Simulation summary

r2SCAN+U shifted to the HSE06 gap gives Ca2MgFe(CO3)4 (space group P-1) a real part of the refractive index at 589 nm with the electric field 28° off the b axis of 1.56, a refractive index at 589 nm in a direction 30° from the a axis of 1.77 and an index of refraction at 589 nm for light polarized 52° from the c-axis of 1.78.
r2SCAN shifted to the HSE06 gap gives CeZr2GeO8 (space group I-42m) an ordinary-ray index of refraction at a wavelength of 589 nm of 2.24 and a refractive index along the c axis at 589 nm of 2.20.
r2SCAN+rVV10 shifted to the HSE06 gap predicts that ordered Rb0.5Na0.5PuBr4 (space group P2/m) has a refractive index at 589 nm in a direction 35° from the a axis of 1.69, a RI at 589 nm (along b) of 1.76 and an index of refraction at 589 nm for light polarized 38° from the c-axis of 1.78.
r2SCAN+U+rVV10 shifted to the HSE06 gap predicts that CsNiRuBr6 (space group P312) has an ordinary-ray index of refraction at a wavelength of 589 nm of 2.17 and a refractive index along the c axis at 589 nm of 1.97.
r2SCAN shifted to the HSE06 gap gives Mg2ZnSnF8 (space group Cmmm) a refractive index n along [100] at λ = 589 nm of 1.61, a RI at 589 nm (along b) of 1.61 and a refractive index along the c axis at 589 nm of 1.64.
r2SCAN shifted to the HSE06 gap predicts that ThPu2O6 (space group P-3m1) has an ordinary-ray index of refraction at a wavelength of 589 nm of 2.38 and a refractive index along the c axis at 589 nm of 2.21.
r2SCAN shifted to the HSE06 gap gives Ni(IO3)2 (space group P2_1) a RI at 589 nm (along b) of 1.92, a refractive index at 589 nm in a direction 13° from the a axis of 2.12 and an index of refraction at 589 nm for light polarized 14° from the c-axis of 2.13.
r2SCAN+U shifted to the HSE06 gap gives Na2NiGaO4 (space group P2/m) a n (λ = 589 nm, E nearly ⊥ ab) of 2.04, a RI at 589 nm (along b) of 2.66 and a refractive index at 589 nm in a direction 4° from the a axis of 3.18.
r2SCAN shifted to the HSE06 gap gives BaEuAg2Te2F2 (space group P4mm) an ordinary-ray index of refraction at a wavelength of 589 nm of 2.51 and a refractive index along the c axis at 589 nm of 2.48.
r2SCAN shifted to the HSE06 gap predicts that Li2AgPaSe4 (space group P2/m) has an index of refraction at 589 nm for light polarized 43° from the c-axis of 2.64, a RI at 589 nm (along b) of 2.68 and a refractive index at 589 nm in a direction 26° from the a axis of 3.65.
r2SCAN+U shifted to the HSE06 gap predicts that K2AgFeF6 (space group R-3) has an ordinary-ray index of refraction at a wavelength of 589 nm of 1.58 and a refractive index along the c axis at 589 nm of 1.57.
r2SCAN shifted to the HSE06 gap predicts that KCuTiS3 (space group P2_1/m) has a refractive index at 589 nm in a direction 28° from the a axis of 2.68, a RI at 589 nm (along b) of 3.42 and an index of refraction at 589 nm for light polarized 50° from the c-axis of 3.98.